splitting of the Si–N linkage of Si(OH)2F-NHSiH3 (a molecular model of silicon nitride) by a pair of HF molecules in aqueous media, extra explicit H2O: 3, etchant: 1 mol/L, preassociated, mechanism: associative by ωB97M-V/C-PCM//B3LYP-D4 (remark: this method missed its lab check) => Gibbs free energy of the reactant complex relative to the separated reactants at 25 °C 21.9 kJ/mol, ΔG_TS1 relative to the sum of the isolated reactants (Si–F bond making, T = 25 °C) 45.6 kJ/mol, Gibbs free energy of the intermediate (adduct) relative to the separated reactants at 25 °C -8.9 kJ/mol, Gibbs energy of the Si–N cleavage transition state (TS2) at 25 °C measured from the reactants at infinite separation 3.8 kJ/mol, free energy of the product complex with respect to the isolated reactants at 25 °C -65.6 kJ/mol
cleavage of the Ti-O bond in Ti(OH)3-OSi(OH)3 (a model cluster for Ti silicate) by aqueous HF, 3 additional explicit H₂O, etchant at 1 mol L⁻¹, path starting with binding of the new group at the metal center by LC-ωPBE-D3(BJ)/SMD//B3LYP-D4 (remark: this method missed its lab check; includes the metal's uptake of water; the metal may hold too few waters; forms with a further bridge, which can be much lower, were left out) => Gibbs free energy of the reactant complex relative to the separated reactants at 25 °C -2.4 kJ/mol, ΔG_TS1 relative to the sum of the isolated reactants (Ti–F bond making, T = 25 °C) -3.9 kJ/mol, Gibbs energy change at 25 °C from the separated reactants to the first intermediate (bond uncleaved, metal bearing a new group other than water) -33.2 kJ/mol, Gibbs energy of the 2nd intermediate with respect to the infinitely separated reactants at 25 °C (bond retained, new group other than water coordinated to the metal) -8.0 kJ/mol, free energy of the third transition state (Ti-O bond breaking) with respect to the isolated reactants at 25 °C 1.1 kJ/mol
the aqueous cleavage of the Si-O bond of Si(GeH3)3-OH (a cluster model of SiGe) by HF with H3O⁺, 3 further explicit waters, etchant at 1 mol/L, its parts already together, associative path by ωB97M-V/C-PCM//B3LYP-D4 (remark: this method missed its lab check) => Gibbs free energy of the reactant complex relative to the separated reactants at 25 °C 31.8 kJ/mol, relative Gibbs energy of TS1 (Si-F bond forming and H transfer, 25 °C, separated reactants taken as zero) 50.9 kJ/mol, Gibbs free energy of the intermediate (adduct) relative to the separated reactants at 25 °C 56.1 kJ/mol, free energy of the product complex with respect to the isolated reactants at 25 °C 5.7 kJ/mol
Si–N bond cleavage by aqueous H2PO4⁻ in the silicon nitride cluster model Si(OH)F2-NHSiH3, with 3 extra explicit water molecules and 1 M etchant, via an associative route by ωB97M-V/SMD//B3LYP-D4 (remark: this method missed its lab check) => Gibbs free energy of the reactant complex relative to the separated reactants at 25 °C 3.7 kJ/mol, ΔG_TS1 relative to the sum of the isolated reactants (Si–O bond making, T = 25 °C) 10.5 kJ/mol, free energy of intermediate 1 (adduct) at 25 °C with respect to the separated reactants -0.3 kJ/mol, Gibbs free energy of the second transition state (H transfer) relative to the separated reactants at 25 °C 21.6 kJ/mol, Gibbs energy ΔG of the 2nd intermediate (addition complex) relative to the infinitely separated reactants at 25 °C -5.1 kJ/mol, free energy of the third transition state (Si-N bond breaking) with respect to the isolated reactants at 25 °C 9.5 kJ/mol
Sn-O bond-breaking step in wet etching of a tin-oxo resist by aqueous HCl (cluster model Sn(OH)3-OSn(OH)2CH3), explicit solvation by 3 extra waters, 1 molar etchant in preassociated form, bond from metal to entering group formed first by ωB97M-V/SMD//B3LYP-D4 (remark: this method missed its lab check; includes the metal's uptake of water; the metal may hold too few waters; forms with a further bridge, which can be much lower, were left out) => Gibbs free energy of the reactant complex relative to the separated reactants at 25 °C -75.6 kJ/mol, ΔG_TS1 relative to the sum of the isolated reactants (Sn–Cl bond making, T = 25 °C) -44.0 kJ/mol
the aqueous cleavage of the Ge-Ge bond of Ge(GeH3)(OH)2-GeH3 (a cluster model of germanium) by F⁻, 2 further explicit waters, etchant at 1 mol/L, associative path by PBE0-D3(BJ)/SMD//B3LYP-D4 (remark: this method missed its lab check) => Gibbs free energy of the reactant complex relative to the separated reactants at 25 °C 10.2 kJ/mol, ΔG_TS1 relative to the sum of the isolated reactants (Ge–F bond making, T = 25 °C) 38.8 kJ/mol, free energy of intermediate 1 (adduct) at 25 °C with respect to the separated reactants 37.4 kJ/mol, ΔG(separated reactants → TS2) for Ge–Ge bond cleavage at 25 °C 92.8 kJ/mol, ΔG(separated reactants → Int2) at 25 °C, with the bond cleaved and a new substituent on the central atom 83.0 kJ/mol, ΔG‡ for H transfer via TS3 measured from the separated reactants at 25 °C 103.0 kJ/mol
aqueous-phase scission of the silicon–nitrogen bond in SiF3-NHBH2 (a molecular model for SiBN) by the HF2⁻ ion, with 3 extra explicit water molecules and 1 M etchant, via an associative route by DLPNO-CCSD(T)/CBS//B3LYP-D4 plus ωB97M-V/SMD solvation (remark: this method missed its lab check) => Gibbs free energy of the reactant complex relative to the separated reactants at 25 °C 25.6 kJ/mol, free energy of intermediate 1 (adduct) at 25 °C with respect to the separated reactants -17.0 kJ/mol, Gibbs energy ΔG of the 2nd intermediate (addition complex) relative to the infinitely separated reactants at 25 °C 30.5 kJ/mol, free energy of the product complex with respect to the isolated reactants at 25 °C -93.0 kJ/mol
Al–N bond oxidation in Al(OH)2(H2O)-NH2 (AlN cluster model) by aqueous Br2, 3 additional explicit water molecules, 1 M etchant, stepwise oxidation by ωB97M-V/SMD//B3LYP-D4 (remark: this method missed its lab check; includes the metal's uptake of water; the metal may hold too few waters) => Gibbs free energy of the reactant complex relative to the separated reactants at 25 °C 22.3 kJ/mol, ΔG_TS1 relative to the sum of the isolated reactants (N–Br bond making, T = 25 °C) 99.3 kJ/mol, relative free energy of intermediate 1 from the separated reactants, bond intact and no new group except water on the metal, 25 °C 32.4 kJ/mol, second-intermediate Gibbs free energy relative to the reactant asymptote, with the bond whole and no new group other than water on the metal after the oxidant has split, 25 °C 12.3 kJ/mol, free energy of the product complex with respect to the isolated reactants at 25 °C 11.4 kJ/mol
the aqueous cleavage of the Si-O bond of Si(NH2)3-OSiH3 (a cluster model of silicon oxynitride) by HF with HCl, 3 further explicit waters, etchant at 1 mol/L, its parts already together, associative path by ωB97M-V/SMD//B3LYP-D4 (remark: this method missed its lab check) => Gibbs free energy of the reactant complex relative to the separated reactants at 25 °C -39.8 kJ/mol, ΔG_TS1 relative to the sum of the isolated reactants (Si–F bond making, T = 25 °C) -19.1 kJ/mol, free energy of intermediate 1 (adduct) at 25 °C with respect to the separated reactants -107.8 kJ/mol, G_rel(TS2) at 25 °C (Si–O bond making, isolated reactants = 0) -79.2 kJ/mol, Gibbs energy ΔG of the 2nd intermediate (addition complex) relative to the infinitely separated reactants at 25 °C -89.9 kJ/mol, relative Gibbs energy of intermediate 3 (adduct, 25 °C, separated reactants = 0) -80.2 kJ/mol
aqueous-phase scission of the tin–oxygen bond in Sn(OH)3-OSn(OH)3 (a molecular model for SnO2) by the H2PO4⁻ ion, 3 additional explicit H₂O, etchant at 1 mol L⁻¹, path starting with binding of the new group at the metal center by ωB97M-V/SMD//B3LYP-D4 (remark: this method missed its lab check; includes the metal's uptake of water; the metal may hold too few waters; forms with a further bridge, which can be much lower, were left out) => Gibbs free energy of the reactant complex relative to the separated reactants at 25 °C -91.6 kJ/mol, ΔG_TS1 relative to the sum of the isolated reactants (Sn–O bond making, T = 25 °C) -81.5 kJ/mol, Gibbs free energy of the intermediate (bond intact, new non-water ligand on the metal) relative to the separated reactants at 25 °C -127.0 kJ/mol, free energy of the product complex with respect to the isolated reactants at 25 °C -90.4 kJ/mol
aqueous cleavage of the Si-Sb bond of SiF3-SbH2 (a cluster model of antimony-doped silicon) by HF, with 3 extra explicit water molecules and 1 M etchant, via an associative route by LC-ωPBE-D3(BJ)/SMD//B3LYP-D4 (remark: this method missed its lab check) => Gibbs free energy of the reactant complex relative to the separated reactants at 25 °C 31.7 kJ/mol, relative Gibbs energy of TS1 (Si-F bond forming and H transfer, 25 °C, separated reactants taken as zero) 34.6 kJ/mol, free energy of intermediate 1 (adduct) at 25 °C with respect to the separated reactants 8.7 kJ/mol, G_rel(TS2) at 25 °C (Si–O bond making, isolated reactants = 0) 50.7 kJ/mol, Gibbs energy ΔG of the 2nd intermediate (addition complex) relative to the infinitely separated reactants at 25 °C 39.1 kJ/mol, ΔG of TS3 vs. separated reactants (Si-Sb bond breaking, 2 H transfers, 25 °C) 56.5 kJ/mol
HF-induced splitting of Ti(OH)3-OTi(OH)3 (TiO2 model cluster) at its Ti–O bond under aqueous conditions, +1 explicit H₂O, etchant 1 mol/L, metal coordinates the incoming group first by LC-ωPBE-D3(BJ)/SMD//B3LYP-D4 (remark: this method missed its lab check; includes the metal's uptake of water; the metal may hold too few waters; forms with a further bridge, which can be much lower, were left out) => Gibbs free energy of the reactant complex relative to the separated reactants at 25 °C 13.5 kJ/mol, Gibbs free energy of the intermediate (bond intact, new non-water ligand on the metal) relative to the separated reactants at 25 °C -28.2 kJ/mol, Gibbs energy of the Ti–O cleavage transition state (TS2) at 25 °C measured from the reactants at infinite separation 20.8 kJ/mol, free energy of the product complex with respect to the isolated reactants at 25 °C 4.5 kJ/mol
aqueous HO2⁻ etch step that breaks the Si-O bond of the SiO2 model cluster Si(OSiH3)(OH)2-OH but not the etchant's O-O bond, with 3 extra explicit water molecules and 1 M etchant, via an associative route by DLPNO-CCSD(T)/CBS//B3LYP-D4 plus ωB97M-V/SMD solvation (remark: this method missed its lab check) => Gibbs free energy of the reactant complex relative to the separated reactants at 25 °C -14.7 kJ/mol, ΔG_TS1 relative to the sum of the isolated reactants (Si–O bond making, T = 25 °C) 21.3 kJ/mol, Gibbs free energy of the intermediate (adduct) relative to the separated reactants at 25 °C 5.4 kJ/mol, ΔG_TS2 (Si-O breaking + H transfer, T = 25 °C, relative to the free reactants) 61.7 kJ/mol, free energy of the product complex with respect to the isolated reactants at 25 °C 3.6 kJ/mol
GeF3-NHGe(OH)3 + HCl reaction in water (Ge–N cleavage, cluster model of an oxidized Ge nitride surface), extra explicit H2O: 3, etchant: 1 mol/L, preassociated, mechanism: associative by ωB97M-V/C-PCM//B3LYP-D4 (remark: this method missed its lab check) => Gibbs free energy of the reactant complex relative to the separated reactants at 25 °C 28.0 kJ/mol, free energy of intermediate 1 (adduct) at 25 °C with respect to the separated reactants -16.2 kJ/mol, Gibbs free energy of the second transition state (H transfer) relative to the separated reactants at 25 °C -3.0 kJ/mol, Gibbs energy ΔG of the 2nd intermediate (addition complex) relative to the infinitely separated reactants at 25 °C -19.8 kJ/mol, G(TS3, Ge-O forming) − G(separated reactants) at 25 °C -18.0 kJ/mol, relative Gibbs energy of intermediate 3 (adduct, 25 °C, separated reactants = 0) -70.5 kJ/mol
Ga-O bond cleavage by H3PO4 in aqueous solution in Ga(OH)2(H2O)-OZn(OH)(H2O)2 (a cluster model for In, Ga, Zn or Sn oxides such as IGZO or ITO), adduct-free direct pathway, 1 M etchant, 3 added explicit waters by r²SCAN-D4/SMD//B3LYP-D4 (remark: this method missed its lab check; includes the metal's uptake of water; the metal may hold too few waters; forms with a further bridge, which can be much lower, were left out) => Gibbs free energy of the reactant complex relative to the separated reactants at 25 °C -65.2 kJ/mol, Gibbs energy of the transition state relative to the separated reactants (Ga-O forming, Ga-O breaking and H transfer, 25 °C) -30.3 kJ/mol, free energy of the product complex with respect to the isolated reactants at 25 °C -72.1 kJ/mol
aqueous cleavage of the Si-Si bond of SiF3-SiH2BH3⁻ (a cluster model of boron-doped silicon) by HF, 3 further explicit waters, etchant at 1 mol/L by PBE0-D3(BJ)/SMD//B3LYP-D4 (remark: this method missed its lab check) => Gibbs free energy of the reactant complex relative to the separated reactants at 25 °C 25.4 kJ/mol, free energy of the product complex with respect to the isolated reactants at 25 °C -70.4 kJ/mol
Si–Si bond of the Si cluster SiHF2–SiH3 oxidized by aqueous H2O2 in the presence of F⁻, stepwise oxidation mechanism, with 3 additional explicit waters, etchant as a preformed complex at 1 M by PBE0-D3(BJ)/SMD//B3LYP-D4 (remark: this method missed its lab check) => Gibbs free energy of the reactant complex relative to the separated reactants at 25 °C 20.9 kJ/mol, free energy of intermediate 1 (adduct) at 25 °C with respect to the separated reactants 8.6 kJ/mol, Gibbs energy ΔG at 25 °C of transition state 2 (3 hydrogen transfers) referenced to infinitely separated reactants 26.5 kJ/mol, Gibbs energy ΔG of the 2nd intermediate (addition complex) relative to the infinitely separated reactants at 25 °C 3.4 kJ/mol, Gibbs energy of the third transition state relative to the separated reactants (Si-O forms, Si-Si breaks, O-O breaks and 3 H transfers, 25 °C) 29.7 kJ/mol, free energy of the product complex with respect to the isolated reactants at 25 °C -539.3 kJ/mol
acetic acid-assisted cleavage of the Si-Si bond in the Si model cluster SiH(SiH3)2-SiH3 by HF in water, extra explicit H2O: 3, etchant: 1 mol/L, preassociated, mechanism: associative by ωB97M-V/C-PCM//B3LYP-D4 (remark: this method missed its lab check) => Gibbs free energy of the reactant complex relative to the separated reactants at 25 °C 32.1 kJ/mol
aqueous cleavage of the Si-Ge bond of SiH2-Ge on an edge of a ten-atom cage cut from silicon and capped with H, as on a (100) face, with Si elsewhere (a cluster model of SiGe) by OH⁻, adduct-free direct pathway, 1 M etchant, 3 added explicit waters by r²SCAN-D4/SMD//B3LYP-D4 (remark: this method missed its lab check) => Gibbs free energy of the reactant complex relative to the separated reactants at 25 °C 31.1 kJ/mol, first-step Gibbs energy barrier relative to the infinitely separated reactants (Si–O bond making, Si–Ge bond breaking and H transfer, 25 °C) 47.9 kJ/mol, intermediate free energy referenced to the free reactants (bond broken, entering group bonded to the centre, 25 °C) 0.1 kJ/mol, Gibbs free energy of the second transition state (H transfer) relative to the separated reactants at 25 °C 9.8 kJ/mol, free energy of the product complex with respect to the isolated reactants at 25 °C -32.8 kJ/mol
aqueous Ge–O bond hydrolysis in the SiGe oxide cluster model Ge(OH)3-OSiH3, associative path, 1 extra explicit water, pure water by LC-ωPBE-D3(BJ)/SMD//B3LYP-D4 (remark: this method missed its lab check) => Gibbs free energy of the reactant complex relative to the separated reactants at 25 °C 18.1 kJ/mol, Gibbs free energy of the intermediate (adduct) relative to the separated reactants at 25 °C 37.4 kJ/mol, free energy of the second transition state (Ge–O bond breaking and 2 hydrogen transfers) with respect to the isolated reactants at 25 °C 82.2 kJ/mol, free energy of the product complex with respect to the isolated reactants at 25 °C 29.2 kJ/mol
aqueous-phase scission of the germanium–oxygen bond in Ge(OGeH3)(OH)2-OGeH3 (a molecular model for GeO2) by the HF2⁻ ion, with 3 extra explicit water molecules and 1 M etchant, via an associative route by PBE0-D3(BJ)/SMD//B3LYP-D4 (remark: this method missed its lab check) => Gibbs free energy of the reactant complex relative to the separated reactants at 25 °C 13.4 kJ/mol, ΔG_TS1 relative to the sum of the isolated reactants (Ge–F bond making, T = 25 °C) 36.3 kJ/mol, free energy of intermediate 1 (adduct) at 25 °C with respect to the separated reactants 17.1 kJ/mol, Gibbs free energy of the second transition state (H transfer) relative to the separated reactants at 25 °C 28.1 kJ/mol, Gibbs energy ΔG of the 2nd intermediate (addition complex) relative to the infinitely separated reactants at 25 °C 21.7 kJ/mol, free energy of the third transition state (Ge-O bond breaking) with respect to the isolated reactants at 25 °C 33.6 kJ/mol
Ge–Si bond oxidation in Ge(OH)3-SiH3 (SiGe cluster model) by aqueous H2SO5, stepwise oxidation mechanism, with 3 additional explicit waters, etchant as a preformed complex at 1 M by ωB97M-V/SMD//B3LYP-D4 (remark: this method missed its lab check) => Gibbs free energy of the reactant complex relative to the separated reactants at 25 °C 7.1 kJ/mol, Gibbs energy of the first transition state relative to the separated reactants (Si-O forms, Ge-Si breaks and 2 H transfers, 25 °C) 70.1 kJ/mol, ΔG(intermediate) vs. separated reactants (bond broken, site left vacant, 25 °C) -34.0 kJ/mol, Gibbs energy of the second transition state relative to the separated reactants (Ge-O forms, O-O breaks and 2 H transfers, 25 °C) 35.0 kJ/mol, free energy of the product complex with respect to the isolated reactants at 25 °C -437.6 kJ/mol
HF-promoted aqueous hydrolysis of Si(OH)F2-F at the Si-F bond, with 3 extra explicit water molecules and 1 M etchant, via an associative route by LC-ωPBE-D3(BJ)/SMD//B3LYP-D4 (remark: this method missed its lab check) => Gibbs free energy of the reactant complex relative to the separated reactants at 25 °C 23.4 kJ/mol, ΔG_TS1 relative to the sum of the isolated reactants (Si–O bond making, T = 25 °C) 34.6 kJ/mol
aqueous-phase scission of the silicon–germanium bond in SiH2(GeH3)-GeH3 (a molecular model for SiGe) by the OH⁻ ion, no explicit water beyond the model, etchant concentration 1 mol·L⁻¹, associative mechanism by ωB97M-V/SMD//B3LYP-D4 (remark: this method missed its lab check; with so few waters the separated reactants lie too high, so the etchant seems too reactive) => Gibbs free energy of the reactant complex relative to the separated reactants at 25 °C 15.6 kJ/mol, ΔG_TS1 relative to the sum of the isolated reactants (Si–O bond making, T = 25 °C) 27.4 kJ/mol, free energy of intermediate 1 (adduct) at 25 °C with respect to the separated reactants -15.3 kJ/mol, Gibbs energy of the Si–Ge cleavage transition state (TS2) at 25 °C measured from the reactants at infinite separation -13.3 kJ/mol, ΔG(separated reactants → Int2) at 25 °C, with the bond cleaved and a new substituent on the central atom -49.8 kJ/mol, ΔG‡ for H transfer via TS3 measured from the separated reactants at 25 °C -24.3 kJ/mol
water-induced Mo–O bond scission in aqueous MoO2(OH)-OMoO2OH (a molecular model of MoO3), hydrolysis pathway, in pure water, 4 extra water molecules treated explicitly by PBE0-D3(BJ)/SMD//B3LYP-D4 (remark: this method missed its lab check; includes the metal's uptake of water; the metal may hold too few waters; forms with a further bridge, which can be much lower, were left out) => Gibbs free energy of the reactant complex relative to the separated reactants at 25 °C -3.3 kJ/mol, relative Gibbs free energy of the Mo–O cleavage TS at 25 °C (separated reactants = 0) 9.0 kJ/mol, free energy of the product complex with respect to the isolated reactants at 25 °C 15.6 kJ/mol
water-induced In–N bond scission in aqueous In(NH2)2(NH3)-NHIn(NH2)2(NH3) (a molecular model of InN), hydrolysis pathway, in pure water, 3 extra water molecules treated explicitly by PBE0-D3(BJ)/SMD//B3LYP-D4 (remark: this method missed its lab check; includes the metal's uptake of water; the metal may hold too few waters; forms with a further bridge, which can be much lower, were left out) => Gibbs free energy of the reactant complex relative to the separated reactants at 25 °C -175.2 kJ/mol, relative Gibbs free energy of the In–N cleavage TS at 25 °C (separated reactants = 0) -135.1 kJ/mol, free energy of the product complex with respect to the isolated reactants at 25 °C -153.9 kJ/mol
aqueous oxidation of the SiH(OH)-Si back bond at an edge site of an H-capped Si10 cluster modelling silicon (100), by peracetic acid with HF, stepwise oxidation mechanism, with 3 additional explicit waters, etchant as a preformed complex at 1 M by PBE0-D3(BJ)/SMD//B3LYP-D4 (remark: this method missed its lab check) => Gibbs free energy of the reactant complex relative to the separated reactants at 25 °C 16.4 kJ/mol, relative Gibbs energy of TS1 (Si-O bond forming and H transfer, 25 °C, separated reactants taken as zero) 70.9 kJ/mol, Gibbs free energy of the intermediate (adduct) relative to the separated reactants at 25 °C 61.7 kJ/mol, ΔG‡ of TS2 measured from the separated reactants at 25 °C (Si–O formation with Si–Si and O–O scission) 64.4 kJ/mol, free energy of the product complex with respect to the isolated reactants at 25 °C -470.9 kJ/mol
the aqueous cleavage of the Al-N bond of Al(OH)F(H2O)-NHAl(OH)2(H2O) (a cluster model of AlN) by HF2⁻, 3 further explicit waters, etchant at 1 mol/L, a path on which the metal first binds the new group by ωB97M-V/SMD//B3LYP-D4 (remark: this method missed its lab check; includes the metal's uptake of water; the metal may hold too few waters; forms with a further bridge, which can be much lower, were left out) => Gibbs free energy of the reactant complex relative to the separated reactants at 25 °C -20.9 kJ/mol, relative Gibbs energy of TS1 (Al-F bond forming and H transfer, 25 °C, separated reactants taken as zero) 14.9 kJ/mol, Gibbs energy change at 25 °C from the separated reactants to the first intermediate (bond uncleaved, metal bearing a new group other than water) -50.4 kJ/mol, G_rel(TS2) at 25 °C (Al–F bond making, isolated reactants = 0) -16.4 kJ/mol, Gibbs energy of the 2nd intermediate with respect to the infinitely separated reactants at 25 °C (bond retained, new group other than water coordinated to the metal) -73.6 kJ/mol, free energy of the product complex with respect to the isolated reactants at 25 °C -104.3 kJ/mol
reaction Si(OH)3-SiH2BH3⁻ + HF2⁻ in water that cleaves the Si-Si bond (cluster model of B-doped silicon), with 3 extra explicit water molecules and 1 M etchant, via an associative route by r²SCAN-D4/SMD//B3LYP-D4 (remark: this method missed its lab check; continuum solvation is poor at so high a charge) => Gibbs free energy of the reactant complex relative to the separated reactants at 25 °C 6.6 kJ/mol, ΔG_TS1 relative to the sum of the isolated reactants (Si–F bond making, T = 25 °C) 56.2 kJ/mol, Gibbs free energy of the intermediate (adduct) relative to the separated reactants at 25 °C 47.9 kJ/mol, G_TS2 − ΣG(isolated reactants) at 25 °C (cleavage of the Si–Si bond and transfer of H) 114.2 kJ/mol, free energy of the product complex with respect to the isolated reactants at 25 °C -117.8 kJ/mol
the aqueous cleavage of the Si-O bond of Si(OH)3-OH by OH⁻, 4 further explicit waters, etchant at 1 mol/L, associative path by ωB97M-V/SMD//B3LYP-D4 (remark: this method missed its lab check) => Gibbs free energy of the reactant complex relative to the separated reactants at 25 °C -10.8 kJ/mol, ΔG_TS1 relative to the sum of the isolated reactants (Si–O bond making, T = 25 °C) 38.6 kJ/mol, Gibbs free energy of the intermediate (adduct) relative to the separated reactants at 25 °C 9.0 kJ/mol, Gibbs energy of the Si–O cleavage transition state (TS2) at 25 °C measured from the reactants at infinite separation 36.5 kJ/mol, free energy of the product complex with respect to the isolated reactants at 25 °C -11.6 kJ/mol
oxidation of the Ge-Ge bond of cluster-model germanium, Ge(GeH3)2(OH)-GeH3, by H2O2 with added F⁻ in water, stepwise oxidation mechanism, with 3 additional explicit waters, etchant as a preformed complex at 1 M by LC-ωPBE-D3(BJ)/SMD//B3LYP-D4 (remark: this method missed its lab check) => Gibbs free energy of the reactant complex relative to the separated reactants at 25 °C 8.0 kJ/mol, Gibbs free energy of the intermediate (adduct) relative to the separated reactants at 25 °C 76.4 kJ/mol, ΔG(TS2) vs. separated reactants (Ge–O formation, Ge–Ge and O–O scission, H transfer, 25 °C) 151.6 kJ/mol, free energy of the product complex with respect to the isolated reactants at 25 °C -351.5 kJ/mol
hydrolysis of the Si–C bond of Si(OH)3-CH3 (a low-k organosilicate cluster model) in aqueous solution, dissociative pathway, +6 explicit H2O, plain water by r²SCAN-D4/SMD//B3LYP-D4 (remark: this method missed its lab check) => Gibbs free energy of the reactant complex relative to the separated reactants at 25 °C 2.9 kJ/mol, Gibbs energy of the first transition state relative to the separated reactants (Si-C breaks and 3 H transfers, 25 °C) 168.3 kJ/mol, ΔG(intermediate) vs. separated reactants (bond broken, site left vacant, 25 °C) 100.3 kJ/mol, free energy of the product complex with respect to the isolated reactants at 25 °C -85.7 kJ/mol